crystal & method & remark & result \\
\hline
CF3C(O)CC(CF3)O* → CC(CF3)O* + CF3CO* on Ru(0001) & r²SCAN+rVV10//rev-vdW-DF2 & the same calculation in rev-vdW-DF2 missed its lab check & activation barrier from the adsorbed reactant 0.67 eV \\
Mo(C6H6)2* → Mo(C6H6)* + C6H6* on Mo(110) & RPBE//rev-vdW-DF2 & the path may rise further; only an estimate, as no saddle converged & activation barrier from the adsorbed reactant 0.07 eV; energy of the transition state relative to the gas-phase reactant -0.10 eV \\